compound	symmetry	case	theory	remark	result	experiment
stannite Cu₂HgSiTe₄	I-42m	niobium on the mercury site (NbHg), substitution level 1/5	HSE06	-	calculated widest DOS gap near the Fermi level EF 0.556 eV	-
Ag₂AuGaF₆	C2/m	neutral oxygen at an interstitial site (Oᵢ), 30-site supercell	evGW0@r2SCAN	-	calculated widest DOS gap near the Fermi level EF 2.122 eV; calculated gap between the highest occupied and lowest unoccupied levels 2.122 eV	-
GeS₂	Fdd2	manganese on the germanium site (MnGe) (site 1 of 2), substitution level 1/12	LDA	-	calculated widest DOS gap near the Fermi level EF 0.554 eV; calculated gap between the highest occupied and lowest unoccupied levels 0.554 eV	undoped GeS2 (phase not stated): band gap 3.4 eV
CsRbAuP	Amm2	neutral antisite gold on the cesium sublattice (AuCs), 32-site supercell	PBEsol	-	calculated widest DOS gap near the Fermi level EF 0.762 eV; calculated gap between the highest occupied and lowest unoccupied levels 0.762 eV	-
Li₃ClI₂	Imm2	tellurium on the iodine site (TeI), substitution level 1/10	r2SCAN+D3(BJ)-ATM	-	calculated widest DOS gap near the Fermi level EF 3.127 eV; calculated gap between the highest occupied and lowest unoccupied levels 1.035 eV	-
RbK₂I₃	P-3m1	neutral vacant iodine site (VI) (next to 3 K and 3 Rb), 24-site supercell	HSE06	-	calculated widest DOS gap near the Fermi level EF 3.625 eV; calculated gap between the highest occupied and lowest unoccupied levels 0.317 eV; M_tot per cell 1 μB; maximum site-projected spin moment 0.009 μB	-
ordered Sr₀.₅Ca₀.₅O	P4/mmm	neutral vacant oxygen site (VO) (next to 4 Ca and 2 Sr), 32-site supercell	GW (G₀W₀@r2SCAN)	doubtful	calculated widest DOS gap near the Fermi level EF 2.461 eV	-
ordered PbHf₀.₅Ti₀.₅O₃	Cm	neutral vacant oxygen site (VO) (site 1 of 4), 30-site supercell	HISS	-	calculated widest DOS gap near the Fermi level EF 2.238 eV; calculated gap between the highest occupied and lowest unoccupied levels 1.621 eV	-